Calculated properties

Compound & Symmetry & System & Theory & Remark & Result \\
\hline
wurtzite GaN & P63mc & As on N's site next to B on Ga's site, charge +1, spin 1/2, about Cs symmetry, nucleus: N with 1 B at 1.57 Å and 3 Ga at 2.01 to 2.06 Å, 2.87 Å from the atom with the most spin, mean of 3 alike & HSE06 & - & principal component of A(¹⁴N) with the smallest absolute value 7.00 MHz; nitrogen-14 hyperfine interaction tensor eigenvalue with the middle absolute value 7.14 MHz; ¹⁴N HFC tensor principal value of greatest magnitude 20.9 MHz; core polarisation term of the ¹⁴N isotropic HFCC -4.61 MHz \\
the aqueous cleavage of the Si-O bond of Si(C6H5)(OH)2-OSiH3 (a cluster model of a low-k film or a silane's monolayer) by water & - & 3 further explicit waters, in pure water, associative path & ωB97M-V/C-PCM//B3LYP-D4 & this method missed its lab check & activation free energy at 25 °C (largest rise from the reactants or any earlier minimum) 96.4 kJ/mol; log₁₀(k_TST/s⁻¹) per bond (pure H₂O, 25 °C) -4.1 \\
gaseous S(OtBu)2 & - & name: bis(tert-butoxo)sulfur & binary-encounter-Bethe (BEB) theory on Hartree-Fock orbitals with an ωB97M-V threshold & not checked against measurements & total EI cross section (70 eV) 26.5 Å²; total EI cross section (100 eV) 26.1 Å²; total EI cross section (200 eV) 21.1 Å²; total EI cross section (500 eV) 12.5 Å²; total EI cross section (1000 eV) 7.59 Å² \\
interstitial H near the interface of amorphous HfO2 on amorphous In2O3 & - & 3.4 Å into the amorphous HfO2 from interface 1, bonded to 1 O at charge +1, bonded to 2 Hf at charge -1, Fermi level at the VBM of amorphous In2O3, against H2 molecules & HISS & one site in one model; not converged with the cell's size; its depth differs with its charge; not checked against measurements & defect formation energy in charge state -1 3.36 eV \\
polar Pca2₁ HfO2 containing Li on 6.25% of cation sites together with compensating O-site vacancies on 4.69% of O sites & - & stress-free, one Hf30Li2O61 SQS, monodomain, 1 = long axis, 3 = polarization direction with fluorite as the nonpolar reference & HSE06 & not checked against measurements & piezoelectric coefficient e33 -0.46 C m⁻²; piezoelectric coefficient e31 -0.07 C m⁻²; piezoelectric coefficient e32 -1.11 C m⁻²; piezoelectric coefficient e15 0.15 C m⁻²; piezoelectric coefficient e24 0.68 C m⁻² \\
amorphous InGaZnO_x (In/Ga/Zn molar ratio 5/1/3) & - & Zn atom (bonded to 4 O; 2.37 Å from the defect) at an O vacancy (charge +2; the missing O was bonded to 2 In and 2 Zn; nearest metals In at 2.1 Å, Zn at 2.4 Å, In at 2.5 Å, Zn at 2.7 Å and Zn at 2.9 Å) & r²SCAN & not checked against measurements; a learned potential made the glass; includes a lasting rearrangement of the glass; without the cell's charged background, about 0.2 eV higher per unit of positive charge; with the core hole its sign may differ & Zn 1s XPS binding energy shift (initial-state approximation) referenced to the mean of all Zn sites in the defect-free film -0.11 eV; initial-state Zn 1s core-level shift (CLS) from the same atom's binding energy in the pristine structure 0.14 eV \\
rhodium silicide RhSi & #62 & Y_{Rh} defect, chemical potentials bounded by the elemental phases or spontaneous vacancy formation, competing compounds not considered & optB86b-vdW on r2SCAN geometries & not checked against measurements; may not be converged with the cell's size & dissolution energy of Y from bulk Y (Rh-rich) 2.35 eV; dissolution energy of Y from bulk Y (Si-rich) 0.78 eV \\
the fourth intermediate in the aqueous cleavage of the Si-O bond of SiF3-OAl(OH)2(H2O) (a cluster model of a silicate of Al) by F⁻ & - & 3 further explicit waters, etchant at 1 mol/L, associative path; at this point: adduct & B3LYP-D4/C-PCM & - & Si-O bond distance (bond to the leaving group) 1.903 angstrom \\
C & Fd-3m & S on C's site, charge +1, spin 1/2, about C3v symmetry, nucleus: S with 4 C at 1.69 to 1.82 Å, part of the defect and with the most spin & DD-PBE0 on HSE06 geometries & the isotropic part lacks core polarization & A_iso(³³S) 59.6 MHz; anisotropic ³³S hyperfine parameter b (A∥ = a + 2b) 33.5 MHz \\
α-quartz GeO2 & P3121 & vacancy of Ge next to a vacancy of O, charge +1, spin 1/2, about C1 symmetry, nucleus: Ge with 4 O at 1.70 to 1.92 Å, part of the defect, 4.25 Å from the atom with the most spin & DD-PBE0 on HSE06 geometries & - & ⁷³Ge quadrupolar coupling constant -70.0 MHz; integrated spin magnetization in the atom's Voronoi volume 0.000 electrons \\
normal Al-O bond at the orthorhombic HfO2(100)/amorphous Al2O3 interface & - & 1.1 Å into the amorphous Al2O3 from interface 1, total charge 0, reaction: Al-O + H2 → Al-H + H-O & HISS & one path at one site in one model; an end point may not be fully relaxed; may include a change elsewhere in the stack; r2SCAN's zero-point terms may not suit the hybrids; not checked against measurements & ΔE_TS vs. neutral site + H2(g) 2.66 eV \\
zirconium-doped GaAs (F-43m) with a dopant concentration of 6.9×10²⁰ atoms/cm³ (3.12% of the gallium replaced) & - & periodic dopants in the neutral charge state, lattice vectors of the r2SCAN-relaxed undoped host, spin-orbit effects omitted & TASK on r2SCAN geometries & not checked against measurements & computed VBM-referenced mean energy of the in-gap impurity band (IB) for majority spin 1.42 eV; computed lower edge of the majority-spin in-gap impurity band relative to the VBM 1.32 eV; computed in-gap impurity band (IB) upper edge for majority spin (VBM = 0) 1.53 eV; filling fraction of the dopant-induced majority-spin band in the gap 50 %; Zr-projected weight of the in-gap impurity band (majority spin) 70 %; projection of the spin-up (majority) in-gap impurity band onto the atoms adjacent to Zr 4 % \\
wurtzite AlN & P63mc & Sc on Al's site next to interstitial H, charge 0, spin 1/2, about Cs symmetry, nucleus: Sc with 1 H at 2.03 Å and 4 N at 2.05 to 2.11 Å, part of the defect, 2.03 Å from the atom with the most spin & PBEsol on HSE06 geometries & not checked against measurements; this charge is never the stable one & scandium-45 quadrupole coupling constant (QCC) -16.4 MHz \\
Ge vacancy near the interface between SiO2 and relaxed Si0.25Ge0.75(001) & - & 3.3 Å from interface 2 on the Si0.25Ge0.75 side, at a site with 3 Ge and 1 Si nearest neighbours & HSE06 & one site in one model; the defect moves or rebonds away from this site; its rebonding leaves an atom further out short of a bond & total spin moment in charge state -4 0.00 Bohr magnetons; shortest Si-Ge distance across the vacancy in charge state -4 2.42 angstrom \\
dissociation of adsorbed Hf(N(CH3)2)(Cp) into adsorbed Hf(N(CH3)2) and adsorbed Cp on the Hf/N-terminated HfN(100) surface & - & - & harmonic transition-state theory on rev-vdW-DF2 & this method missed its lab check on barriers; close to its periodic image, so may depend on the cell's size & log10 of the forward rate constant in s⁻¹ at 200 °C -6.8; log10 of the forward rate constant in s⁻¹ at 300 °C -3.3; log10 of the forward rate constant in s⁻¹ at 400 °C -0.8; log10 of the backward rate constant in site⁻¹ s⁻¹ at 300 °C and unit coverages 7.4 \\
an extra Ag atom in amorphous Ga2O3 & - & charge +1, Fermi level at mid-gap, mean over cells' lowest sites & r²SCAN & not checked against measurements; a learned potential made the glass & solution energy referenced to bulk Ag -0.02 eV; solution energy relative to a free Ag atom -2.89 eV \\
SiO2/Si3N4 & - & interstitial O (charge +1; spin moment 1 μB; 2.9 Å into the amorphous Si3N4 from the interface; nearest its centre are O at 0.0 Å, Si at 1.6 Å and Si at 1.6 Å) in a stack & PBEsol on HSE06 geometries & atoms' shifts narrowly missed their lab check; one small model of the interface; atoms move off their sites & initial-state Si 2p core-level shift (CLS) in binding energy due to the defect for a single atom at 1.6 Å from its centre (lower in value of 2 inequivalent sites there) 0.55 eV; initial-state contribution to the defect-induced Si 2p binding-energy shift ΔE_B of an individual atom 1.6 Å from the defect center (algebraically higher of 2 distinct shifts at that distance) 0.70 eV; initial-state N 1s core-level shift (CLS) in binding energy due to the defect for a single atom at 2.6 Å from its centre (lower in value of 2 inequivalent sites there) 0.17 eV; initial-state contribution to the defect-induced N 1s binding-energy shift ΔE_B of an individual atom 2.6 Å from the defect center (algebraically higher of 2 distinct shifts at that distance) 3.01 eV; defect-induced N 1s BE shift without final-state effects (one atom 2.7 Å from the defect center, 3rd highest signed value of the 3 site types there) 0.32 eV; initial-state N 1s shift from the defect for the 2nd highest-valued of 3 atom sorts at 2.7 Å from the defect's centre, averaged over 2 atoms 0.46 eV \\
tetragonal (P42/nmc) Hf0.5Zr0.5O2 with Ca on 3.12% of the cation sites and W on 3.12% of the cation sites & - & stress-free, one quasi-random Hf15Zr15CaWO64 cell & GGA-PBEsol & the same calculation in r2SCAN+rVV10 missed its lab check; linear only in small fields & tr(ε^S)/3 (static, relative) 53.5; lowest principal static dielectric constant at constant strain 21.4; median principal value of the static relative permittivity tensor, constant strain 59.6; largest principal static dielectric constant at fixed strain 79.4 \\
zinc-blende SiGe & - & Co_{Si} defect, an ordered alloy, charge -1, spin 1, about Cs symmetry, nucleus: Ge with 3 Si at 2.39 to 2.41 Å and 1 Co at 2.41 Å, 2.41 Å from the atom with the most spin & HSE06 & rough, as it's sensitive to the k-mesh; the isotropic part lacks core polarization & ⁷³Ge principal hyperfine coupling constant of smallest magnitude 14.6 MHz; ⁷³Ge hyperfine principal value A_2 (ordered by magnitude) 14.9 MHz; principal component of A(⁷³Ge) with the largest absolute value 33.1 MHz \\
CoSi2 & Fm-3m & Pt on Co's site near Co on Si's site & r²SCAN & not checked against measurements & formation-energy difference from Pt_Si -0.09 eV \\
Ge(111) surface with each topmost Ge atom bonded to one H atom & - & etch step (*Ge)SiCl3 + HF(g) + H2O(g) → *GeH + H2O(g) + SiCl3F(g) (HF breaking the last Si-Ge back bond, with H2O as the proton's relay), 1.25 nm² slab model & r2SCAN+rVV10 & this method missed its lab check on barriers & E_a (from the adsorbed state) 1.55 eV; E(TS) − E(separated reactants) 0.73 eV; E_a,rev (from adsorbed products) 2.00 eV \\
the aqueous cleavage of the Si-Si bond of Si(SiH3)F2-SiH3 (a cluster model of silicon) by F⁻ & - & 4 further explicit waters, etchant at 1 mol/L, associative path & B3LYP-D4/C-PCM & this method missed its lab check & G(top) − G(bottom) at 25 °C for the two points that set the ωB97M-V barrier 69.6 kJ/mol \\
bare NiAl(110) & - & ordered monolayer of the thiol C6H5F9S (R-SH → RS* + ½ H2, R = 1H,1H,2H,2H-perfluorohexyl), 2.47 molecules per nm², 2 per cell & optB88-vdW on rev-vdW-DF2 geometries & not checked against measurements; noisy by about 0.05 eV & WF of the uncoated surface 4.87 eV \\
amorphous GaZnO_x (Ga/Zn = 1/1) & - & Zn atom (with a share of the trapped electrons; neighbours O at 1.93, 2.10 and 2.25 Å; nearest metal Ga at 2.35 Å; 5.42 Å from the defect) at interstitial H (charge -1; as a hydroxyl; nearest metals Zn at 2.5 Å, Ga at 2.6 Å, Ga at 2.6 Å, Zn at 2.7 Å and Zn at 2.9 Å) & LAK on r2SCAN geometries & such values missed their lab check; a learned potential made the glass; metals trap two of the electrons & zinc-67 quadrupolar coupling C_Q 28.9 MHz; EFG asymmetry parameter η 0.75 \\
alpha-cristobalite SiO2 (101) surface bearing 4.9 F per square nanometre & - & ligand transfer F* + GaCl3 → Cl* + GaFCl2, which hands Cl to a top Si atom (originally bonded to 3 O and 1 F), A = 1.63 nm² per surface cell & r2SCAN+rVV10 & - & zero-point energy correction to the activation barrier, relative to the adsorbed state -0.02 eV; zero-point correction to the apparent activation barrier, measured from the separated reactants 0.00 eV; zero-point correction to the adsorption energy before reaction 0.01 eV; ZPE correction to the reaction energy (separated reactants → separated products) -0.02 eV \\
ferroelectric orthorhombic HfO2 & - & (Zr_{Hf}–F_{O}) defect complex, charge 0, spin 1/2, on the O site with 3 Hf at a mean 2.10 Å, about C1 symmetry, nucleus: Zr with 6 O at 2.10 to 2.38 Å and 1 F at 2.21 Å, part of the defect and with the most spin & PBEsol on HSE06 geometries & the electron may be partly the host's own & integrated spin magnetization in the atom's Voronoi volume 0.395 electrons \\
lone Au adatom on the hydroxylated α-Al2O3(0001) surface at a bridging-OH density of 15.3 nm⁻² & - & - & transition-state theory on r2SCAN+rVV10 & this method missed its lab check on barriers & jump rate per path along the easiest diffusion direction at 25 °C 70000 s⁻¹; jump rate per path along the easiest diffusion direction at 100 °C 2.2e+06 s⁻¹; jump rate per path along the easiest diffusion direction at 250 °C 1.1e+08 s⁻¹; jump rate per path along the easiest diffusion direction at 400 °C 9.7e+08 s⁻¹ \\
lone Nb ad-atom on Cu(111) & - & - & r2SCAN+rVV10 & this method missed its lab check on metal adatoms & atomic adsorption energy with respect to the isolated atom (negative means binding) -3.423 eV \\
aqueous Si-O scission with F⁻ as the etching species (SiF3-OSiH3 cluster for SiO2) & - & A-type (associative) path, +1 explicit H2O, 1 M etchant & DLPNO-CCSD(T)/CBS//B3LYP-D4 plus ωB97M-V/SMD solvation & this method missed its lab check; no saddle was found, so a constrained structure stands in for it; with so few waters the separated reactants lie too high, so the etchant seems too reactive & ΔG at 25 °C from the separated reactants to the first transition state (Si–O bond formation with hydrogen transfer) 29.2 kJ/mol \\
Pt in place of one N atom in the top plane of the TiN(100) surface & - & Pt relaxes off the site & BEEF-vdW on rescaled rev-vdW-DF2 geometries & the same calculation in rev-vdW-DF2 missed its lab check on pure metals & substitutional formation energy of Pt on the N site relative to bulk Pt and NH3(g) − 3/2 H2 1.08 eV; impurity segregation energy, E(this site) − E(same site type 4.3 Å deep) -5.01 eV \\
hydroxylated anatase TiO2(001), with 4.7 terminal OH per nm² & - & C atom (in C8H20N2Ti; bonded to 3 H and C; one of 4 alike) of the adsorbed product of the step O-H* + O-Ti(NEt2)3* → (O)2Ti(NEt2)2* + HNEt2 (earlier: Ti(NEt2)4 binds at O-H and loses NEt2 as HNEt2), coverage 0.78 per nm² & r2SCAN on r2SCAN+rVV10 geometries & the real surface's full reconstruction is left out; the product may have lower forms & C Bader charge (ground state) 0.04 e; Bader charge on core-ionised C, counting the hole's positive charge -1.07 e; core-hole-induced increase in the adsorbate's Bader electron count (overestimates CT) 0.15; max–min spread in initial-state C 1s chemical shifts among like atoms 0.35 eV \\
selenium-doped 2H-MoTe2 (P63/mmc) at a doping level of 2.6×10²⁰ atoms/cm³ (1% Te-site substitution) & - & layered bulk, periodic dopants (q = 0), undoped r2SCAN+rVV10 cell, w/o SOC & r2SCAN on r2SCAN+rVV10 geometries & not checked against measurements & impurity potential seen by electrons 0.00 eV from E_C at a crystal momentum transfer of 0.71 Å⁻¹ (rms matrix element × V_cell) 13 eV Å³ \\